First-principles data

## orthorhombic NbV3Rh4In2 in Amm2, no. 38
DFT-r2SCAN results
mean distance from Nb to its 8 nearest neighbours: 2.646 Å

## trigonal In2Ga4N5As in P3, no. 143, neutral Ga vacancy defect (VGa) (4-fold site), 36-atom host supercell
DD-r²SCANH results
computed gap between filled and empty levels: 0.884 eV
net spin moment of the cell: 3 μB
largest spin moment on one atom: 0.676 μB

## tetragonal MgV2Ir3 in P4/mmm, no. 123
DFT-PBEsol results
lowest optical phonon at the zone centre (negative if imaginary): 74.30 cm⁻¹

## trigonal TiIrSi in P31m, no. 157, neutral Ti vacancy defect (VTi), 27-atom cell, μ_i = μ_i(pure element)
DFT-r2SCAN results
defect formation energy: 2.97 eV

## monoclinic Pt3TeS2Se3 in Cm, no. 8, atomically thin sheet, number of layers: 1
DFT-r2SCAN results
remark: doubtful: it includes the strain energy of another functional's geometry
energy of formation: -0.42 eV/atom

## orthorhombic Li2ZrO3 in Cmmm, no. 65, (010)-oriented surface, 14.2 Å thick film
DFT-HSE06 results
electron affinity: 1.70 eV

## monoclinic Ag4Cu3 in C2/m, no. 12, (110)-oriented surface, 10.9 Å thick film
DFT-HSE06 results
work function: 4.15 eV

## tetragonal Pb4MgSe4S in I4, no. 79
DFT-r2SCAN results
hole mass (harmonic mean over directions): 0.252 m_e
energy of mixing from Pb4MgS5 and Pb4MgSe5 in the I4 structure: -2.833 meV/atom

## rhombohedral Cd4HgSe2Te3 in R3m, no. 160, (010)-oriented surface, 9.0 Å thick film
DFT-r2SCAN results
electron affinity: 4.04 eV

## tetragonal FeSi2, Rh atom occupying a Si lattice site (RhSi), site fraction 1/16
DFT-HSE06 results
remark: doubtful: it includes the strain energy of another functional's geometry
substitution energy: 0.11 eV

## monoclinic PtNiGa in C2/m, no. 12, (100)-oriented surface, 12.0 Å thick film
DFT-HSE06 results
remark: doubtful: it includes the strain energy of another functional's geometry
surface energy: 1.76 J/m2

## monoclinic HfTa2MoC4 in C2/m, no. 12, (010)-oriented surface, 6.3 Å thick film
DFT-HSE06 results
computed band gap: 0.00 eV